With r²SCAN with semicore states, we obtain for an O atom (bonded to 1 In and 2 Zn at 1.89 to 2.04 Å) in amorphous mixed oxide of indium, gallium and zinc in the atomic proportions 3:1:2 (defect-free quenched configuration #1) (remark: such values missed their lab check; a learned potential made the glass) a quadrupole coupling C_Q of ¹⁷O of 4.21 MHz. Calculations on an O atom (bonded to 1 Ga and 2 Zn; 2.93 Å from the defect) at interstitial H (charge -1; as H on metal; nearest metals Zn at 1.6 Å, In at 2.0 Å, Zn at 2.5 Å, Zn at 2.5 Å and Ga at 3.0 Å) in glassy InGaZnO4 with HSE06 on r²SCAN geometries (remark: such values missed their lab check; a learned potential made the glass; usually not the lowest form at this charge; the sign means little, as η is near 1) yield a quadrupole coupling C_Q of ¹⁷O of -3.68 MHz. With r2SCAN meta-GGA, we obtain for an O atom (bonded to 1 In, 2 Ga and 1 Zn; 3.11 Å from the defect) at interstitial H (charge -1; as a hydroxyl; nearest metals Ga at 2.3 Å, Zn at 2.6 Å, Ga at 2.7 Å, Zn at 2.9 Å and Zn at 3.3 Å) in amorphous mixed oxide of indium, gallium and zinc in the atomic proportions 1:3:2 (remark: such values missed their lab check; a learned potential made the glass; metals trap two of the electrons, and in HSE06 such forms are almost never as stable as charge +1) a quadrupole coupling C_Q of ¹⁷O of 2.67 MHz and a field-gradient asymmetry η of 0.78. With LAK on r²SCAN geometries, we obtain for an O atom (bonded to 3 In and 1 Ga; 2.87 Å from the defect) at an O vacancy holding one H (charge +1; as H on metal; the missing O was bonded to 1 In, 1 Ga and 1 Zn; nearest metals Ga at 1.8 Å, In at 2.3 Å, Zn at 2.6 Å, Ga at 3.3 Å and Zn at 3.5 Å) in amorphous mixed oxide of indium, gallium and zinc in the atomic proportions 2:1:1 (remark: such values missed their lab check; a learned potential made the glass) a quadrupole coupling C_Q of ¹⁷O of 1.82 MHz. Calculations on an O atom (bonded to 2 In and 2 Zn at 1.98 to 2.24 Å) in amorphous mixed oxide of indium, gallium and zinc in the atomic proportions 5:1:3 (defect-free quenched configuration #4) with HSE06 on r²SCAN geometries (remark: such values missed their lab check; a learned potential made the glass; the sign means little, as η is near 1) yield a quadrupole coupling C_Q of ¹⁷O of 1.68 MHz. Calculations on an O atom (bonded to 1 In and 3 Zn at 1.96 to 2.24 Å) in In-Zn-O in the amorphous phase (In:Zn at. ratio 1:5) (defect-free quenched configuration #1) with r²SCAN with semicore states (remark: such values missed their lab check; a learned potential made the glass) yield a quadrupole coupling C_Q of ¹⁷O of -1.73 MHz. Calculations on an O atom (bonded to 1 In and 2 Ga; 3.83 Å from the defect) at interstitial H (charge -1; as a hydroxyl; nearest metals Ga at 2.5 Å, In at 2.6 Å, Ga at 2.6 Å, In at 2.8 Å and Ga at 2.9 Å) in In-Ga-O in the amorphous phase (In:Ga at. ratio 1:2) with LAK on r²SCAN geometries (remark: such values missed their lab check; a learned potential made the glass; metals trap two of the electrons, and in HSE06 such forms are almost never as stable as charge +1; includes a lasting rearrangement of the glass) yield a quadrupole coupling C_Q of ¹⁷O of 5.33 MHz. Calculations on an O atom (bonded to 2 In and 1 Ga; 3.62 Å from the defect) at interstitial H (charge +1; as a hydroxyl; nearest metals Ga at 2.4 Å, Ga at 2.5 Å, In at 2.7 Å, Ga at 2.8 Å and Ga at 3.0 Å) in In-Ga-O in the amorphous phase (In:Ga at. ratio 1:5) with LAK on r²SCAN geometries (remark: such values missed their lab check; a learned potential made the glass) yield a quadrupole coupling C_Q of ¹⁷O of 5.54 MHz. Calculations on an O atom (bonded to 2 In and 1 Ga; to 3 In and 1 Ga without the defect; 3.08 Å from the defect) at an O vacancy holding one H (charge -1; as H on metal; the missing O was bonded to 4 In; nearest metals Ga at 1.6 Å, In at 2.2 Å, In at 2.3 Å, In at 2.6 Å and In at 3.7 Å) in amorphous In-Ga oxide (In:Ga = 3:1) with r2SCAN meta-GGA (remark: such values missed their lab check; a learned potential made the glass; it may ionize in a larger cell; metals trap two of the electrons, and in HSE06 such forms are almost never as stable as charge +1) yield a quadrupole coupling C_Q of ¹⁷O of 3.54 MHz and a field-gradient asymmetry η of 0.47. Calculations on an O atom (bonded to 1 In, 1 Ga and 1 Zn; to 2 In, 1 Ga and 1 Zn without the defect; 2.57 Å from the defect) at an O vacancy holding one H (charge -1; as H on metal; the missing O was bonded to 1 In, 1 Ga and 1 Zn; nearest metals Ga at 1.8 Å, Zn at 2.0 Å, In at 2.5 Å, Zn at 3.0 Å and Zn at 3.3 Å) in amorphous In-Ga-Zn oxide (In:Ga:Zn = 2:1:2) with HSE06 on r²SCAN geometries (remark: such values missed their lab check; a learned potential made the glass; it may ionize in a larger cell; metals trap two of the electrons, and in HSE06 such forms are almost never as stable as charge +1; includes a lasting rearrangement of the glass) yield a quadrupole coupling C_Q of ¹⁷O of 5.16 MHz. With r²SCAN with semicore states, we obtain for an O atom (bonded to 3 Ga at 1.82 to 1.92 Å) (the lower in coupling of 2 such) in amorphous Ga2O3 (defect-free, quenched sample 2) (remark: such values missed their lab check; a learned potential made the glass) a quadrupole coupling C_Q of ¹⁷O of 4.97 MHz. Calculations on an O atom (bonded to 3 Zn; to 4 Zn without the defect; 2.72 Å from the defect) at an O vacancy holding two H (charge +2; as one H on metal and a hydroxyl; the missing O was bonded to 2 Ga and 1 Zn; nearest metals Ga at 1.4 Å, Zn at 1.9 Å, Ga at 2.3 Å, Zn at 3.6 Å and Zn at 3.6 Å) in Ga-Zn-O in the amorphous phase (Ga:Zn at. ratio 1:5) with r2SCAN meta-GGA (remark: such values missed their lab check; a learned potential made the glass; includes a lasting rearrangement of the glass) yield a quadrupole coupling C_Q of ¹⁷O of 4.94 MHz and a field-gradient asymmetry η of 0.50. Calculations on an O atom (bonded to 1 In, 2 Ga and 1 Zn; 2.55 Å from the defect) at an O vacancy holding two H (charge 0; as two H on metals; the missing O was bonded to 3 In; nearest metals In at 2.1 Å, In at 2.1 Å, In at 2.1 Å, Ga at 3.2 Å and Zn at 3.7 Å) in amorphous mixed oxide of indium, gallium and zinc in the atomic proportions 1:2:1 with HSE06 on r²SCAN geometries (remark: such values missed their lab check; a learned potential made the glass; the sign means little, as η is near 1) yield a quadrupole coupling C_Q of ¹⁷O of -3.04 MHz. With HSE06 on r²SCAN geometries, we obtain for an O atom (bonded to 3 In; 2.99 Å from the defect) at interstitial H (charge -1; as a hydroxyl; nearest metals In at 2.4 Å, In at 2.7 Å, In at 2.7 Å, In at 2.7 Å and In at 2.8 Å) in In-Zn-O in the amorphous phase (In:Zn at. ratio 5:1) (remark: such values missed their lab check; a learned potential made the glass; it may ionize in a larger cell; metals trap two of the electrons, and in HSE06 such forms are almost never as stable as charge +1) a quadrupole coupling C_Q of ¹⁷O of 5.46 MHz. Calculations on an O atom (bonded to 1 In and 3 Zn; 3.17 Å from the defect) at interstitial H (charge -1; as a hydroxyl; nearest metals In at 2.3 Å, Zn at 2.4 Å, Zn at 2.6 Å, In at 2.7 Å and Zn at 2.7 Å) in In-Zn-O in the amorphous phase (In:Zn at. ratio 1:3) with r2SCAN meta-GGA (remark: such values missed their lab check; a learned potential made the glass; it may ionize in a larger cell; metals trap two of the electrons, and in HSE06 such forms are almost never as stable as charge +1) yield a quadrupole coupling C_Q of ¹⁷O of 1.49 MHz and a field-gradient asymmetry η of 0.56. Calculations on an O atom (bonded to 4 In at 2.08 to 2.37 Å) in amorphous In-Ga-Zn oxide (In:Ga:Zn = 10:1:1) (defect-free, quenched sample 3) with r²SCAN with semicore states (remark: such values missed their lab check; a learned potential made the glass; the sign means little, as η is near 1) yield a quadrupole coupling C_Q of ¹⁷O of 2.66 MHz. With LAK on r²SCAN geometries, we obtain for an O atom (bonded to 3 Ga and 1 Zn at 1.85 to 2.10 Å) in Ga-Zn-O in the amorphous phase (Ga:Zn at. ratio 5:1) (defect-free quenched configuration #2) (remark: such values missed their lab check; a learned potential made the glass) a quadrupole coupling C_Q of ¹⁷O of 3.54 MHz. Calculations on an O atom (bonded to 1 In and 2 Ga at 1.81 to 2.10 Å) in In-Ga-O in the amorphous phase (In:Ga at. ratio 1:1) (defect-free quenched configuration #3) with r²SCAN with semicore states (remark: such values missed their lab check; a learned potential made the glass; the sign means little, as η is near 1) yield a quadrupole coupling C_Q of ¹⁷O of 3.19 MHz. Calculations on an O atom (bonded to 2 In and 1 Ga; 3.00 Å from the defect) at an O vacancy (charge 0; the missing O was bonded to 1 In and 2 Ga; nearest metals Ga at 1.5 Å, In at 1.7 Å, Ga at 2.9 Å, In at 3.0 Å and Zn at 3.2 Å) in amorphous mixed oxide of indium, gallium and zinc in the atomic proportions 4:2:3 with r2SCAN meta-GGA (remark: such values missed their lab check; a learned potential made the glass) yield a quadrupole coupling C_Q of ¹⁷O of 5.25 MHz and a field-gradient asymmetry η of 0.20. Calculations on an O atom (bonded to 1 Ga and 3 Zn at 1.87 to 2.06 Å) in amorphous mixed oxide of indium, gallium and zinc in the atomic proportions 1:1:4 (defect-free quenched configuration #4) with LAK on r²SCAN geometries (remark: such values missed their lab check; a learned potential made the glass) yield a quadrupole coupling C_Q of ¹⁷O of -3.27 MHz. Calculations on an O atom (bonded to 3 Ga and 1 Zn at 1.91 to 2.34 Å) in amorphous In-Ga-Zn oxide (In:Ga:Zn = 1:3:6) (defect-free, quenched sample 1) with r²SCAN with semicore states (remark: such values missed their lab check; a learned potential made the glass) yield a quadrupole coupling C_Q of ¹⁷O of -2.46 MHz. With HSE06 on r²SCAN geometries, we obtain for an O atom (bonded to 2 In and 1 Ga at 1.83 to 2.19 Å) in amorphous In-Ga-Zn oxide (In:Ga:Zn = 3:1:1) (defect-free, quenched sample 4) (remark: such values missed their lab check; a learned potential made the glass) a quadrupole coupling C_Q of ¹⁷O of 5.77 MHz. Calculations on an O atom (bonded to 1 In and 2 Zn; 3.86 Å from the defect) at an O vacancy holding two H (charge 0; as two H on metals; the missing O was bonded to 3 In; nearest metals In at 2.0 Å, In at 2.4 Å, In at 2.5 Å, In at 2.6 Å and In at 3.1 Å) in amorphous mixed oxide of indium, gallium and zinc in the atomic proportions 5:1:6 with r2SCAN meta-GGA (remark: such values missed their lab check; a learned potential made the glass; includes a lasting rearrangement of the glass) yield a quadrupole coupling C_Q of ¹⁷O of -3.03 MHz and a field-gradient asymmetry η of 0.81. Calculations on an O atom (neighbours In at 2.10 Å (which has 6 O), In at 2.11 Å (5 O), Zn at 2.14 Å (4 O), In at 2.18 Å (4 O); 2.7 Å from the defect) at an O vacancy (charge 0; the missing O was bonded to 3 In and 1 Zn; nearest metals Zn at 1.9 Å, In at 2.0 Å, In at 2.1 Å, In at 2.3 Å and In at 3.7 Å) in amorphous mixed oxide of indium, gallium and zinc in the atomic proportions 4:1:1 with HSE06 on r²SCAN geometries (remark: such values missed their lab check; a learned potential made the glass; it may ionize in a larger cell) yield a quadrupole coupling C_Q of ¹⁷O of 4.26 MHz and a field-gradient asymmetry η of 0.79. Calculations on an O atom (neighbours Ga at 1.86 Å (which has 4 O), Zn at 1.95 Å (5 O), Ga at 2.03 Å (4 O), Ga at 2.09 Å (5 O); 3.92 Å from the defect) at an O vacancy holding two H (charge 0; as two H on metals; the missing O was bonded to 3 Ga; nearest metals Ga at 1.9 Å, Ga at 2.0 Å, Ga at 2.4 Å, Ga at 3.3 Å and Ga at 3.4 Å) in Ga-Zn-O in the amorphous phase (Ga:Zn at. ratio 2:1) with LAK on r²SCAN geometries (remark: such values missed their lab check; a learned potential made the glass; the sign means little, as η is near 1) yield a quadrupole coupling C_Q of ¹⁷O of -2.02 MHz and a field-gradient asymmetry η of 0.91. Calculations on an O atom (bonded to 4 In at 2.13 to 2.29 Å) in amorphous In2O3 (defect-free, quenched sample 4) with LAK on r²SCAN geometries (remark: such values missed their lab check; a learned potential made the glass) yield a quadrupole coupling C_Q of ¹⁷O of -2.01 MHz. With LAK on r²SCAN geometries, we obtain for an O atom (bonded to 2 In, 1 Ga and 1 Zn; 3.13 Å from the defect) at an O vacancy (charge 0; the missing O was bonded to 1 In and 2 Ga; nearest metals Ga at 1.4 Å, Ga at 1.7 Å, In at 2.3 Å, Ga at 3.5 Å and Zn at 3.6 Å) in amorphous mixed oxide of indium, gallium and zinc in the atomic proportions 2:3:1 (remark: such values missed their lab check; a learned potential made the glass) a quadrupole coupling C_Q of ¹⁷O of 2.57 MHz.